Simulation summary

Crystal, Symmetry, Functional, Result
tetragonal Bi5AlIn4, I-4, PBEsol, heat of formation 0.06 eV per atom
BaSr2CaSeS3, Pm, SG4, mean high-frequency relative permittivity 5.110; polarization-averaged long-wavelength refractive index 2.260